{"formula": "dissociative electron attachment to gas-phase Zr(O)H yielding H⁻ and ZrO", "xc": "B2GP-PLYP-D3(BJ)//ωB97X-D3(BJ)", "remark": "not checked against measurements; a ground state's spin is unsure", "thermodynamic threshold energy at 0 K [eV]": 2.19}
{"formula": "the gas-phase dissociative electron attachment e⁻ + SiMe2F2 → SiMe2F + F⁻", "xc": "r²SCAN-D4//ωB97X-D3(BJ)", "remark": "not checked against measurements", "thermodynamic threshold energy at 0 K [eV]": 3.57}
{"formula": "dissociative electron attachment to gas-phase VO2F yielding VO2⁻ + F", "xc": "PBE0-D3(BJ)//ωB97X-D3(BJ)", "remark": "not checked against measurements", "thermodynamic threshold energy at 0 K [eV]": 3.50}
{"formula": "the gas-phase dissociative ionization e⁻ + AlMe2(O2CH) → AlMe2 + O2CH⁺ (rearranged) + 2 e⁻", "xc": "CCSD(T)//ωB97X-D3(BJ)", "remark": "not checked against measurements", "thermodynamic threshold energy at 0 K [eV]": 13.60}
{"formula": "gas-phase dissociative electron attachment e⁻ + MoMeF2 → MoF2 + CH3⁻", "xc": "ωB97M-V//ωB97X-D3(BJ)", "remark": "not checked against measurements", "thermodynamic threshold energy at 0 K [eV]": 2.59}
{"formula": "gas-phase ion-pair formation e⁻ + TiCp(OMe)2 → TiCp(OMe)⁺ + OCH3⁻ + e⁻", "xc": "B2GP-PLYP-D3(BJ)//ωB97X-D3(BJ)", "remark": "not checked against measurements", "thermodynamic threshold energy at 0 K [eV]": 8.88}
{"formula": "the gas-phase dissociative electron attachment e⁻ + NHBr2 → NBr2⁻ (as loosely held pieces) + H", "xc": "B2GP-PLYP-D3(BJ)//ωB97X-D3(BJ)", "remark": "not checked against measurements", "thermodynamic threshold energy at 0 K [eV]": 1.12}
{"formula": "Cl⁺ fragment ion production via e⁻ + WSCl4 → WSCl3 + Cl⁺ + 2e⁻ in the gas phase", "xc": "r²SCAN-D4//ωB97X-D3(BJ)", "remark": "not checked against measurements", "thermodynamic threshold energy at 0 K [eV]": 16.15}